Calculated properties

Task: estimate the LDA result for ScB$_{2}$N$_{3}$ [No. 8] (+1.5% (001) biaxial strain, out-of-plane dimension fixed).
Answer: computed minimum vertical band gap 0.739 eV

Task: estimate the PBEsol result for TiNiGe2Si2 [C2] (at 5 GPa).
Answer: a-axis length 4.746 Å, b 7.935 Å, unit-cell parameter c 4.920 Å, calculated density 6.277 g cm⁻³, mean nearest-neighbour distance 2.543 Å and shortest Ti–neighbor distance in the first coordination shell 2.530 Å

Q: What does PBE give for HfMoP$_{2}$ [No. 44] (-1.2% axial strain in the [100] direction)?
A: The mean atomic volume is 16 Å3/atom.

Task: estimate the PBEsol result for InAlAsSb [No. 160].
Answer: wavenumber of the lowest-lying optical phonon at the Brillouin zone centre (negative if imaginary) 43.79 1/cm

Q: What does SevenNet-0+D3(BJ) (machine-learned potential) give for In$_{2}$Ga$_{2}$SSe$_{3}$ [No. 156]?
A: The bulk modulus K is 32 GPa.

Q: What does HSEsol give for CdSn5S6 [Pm] (+1.5% biaxial strain in the (010) plane)?
A: The computed E$_{gap}$ is 0.9 eV.

Q: What does PBE give for Sc$_{2}$GaN$_{3}$ [No. 71] (lattice fixed to that of Sc$_{2}$InN$_{3}$) (remark: without LO-TO splitting)?
A: The maximum zone-center phonon frequency (no LO-TO splitting) is 501 1/cm.

Task: estimate the PBE result for GeSiN$_{2}$O [No. 8] (-1% axial strain in the [100] direction).
Answer: average electron effective mass 0.45 m₀

Task: estimate the AM05 result for alpha-B [No. 166] (remark: without LO-TO splitting).
Answer: maximum zone-center phonon frequency (no LO-TO splitting) 1185 1/cm

Task: estimate the PET-OMat-S (machine-learned potential) result for MgCd2ZnS4 [Cm].
Answer: bulk modulus K 56 GPa

Q: What does PBEsol give for ScBiMn$_{2}$O$_{6}$ [No. 146] (+1.2% axial strain in the [0001] direction)?
A: The mean strain normal to the load axis is -0.296 %.

Task: estimate the AM05 result for BeCd2HgTe4 [Pm].
Answer: average electron effective mass 0.07 m₀